## vacant O site near the interface of orthorhombic-phase HfO2(100) on amorphous SiO2, orthorhombic HfO2, 4.5 Å from interface 1, Hf CN = 3
HSE06 results
remark: one site in one model; this method missed its lab check
one third of the trace of the 177Hf hyperfine tensor A, atom with the most spin, charge state -1: -18.6 MHz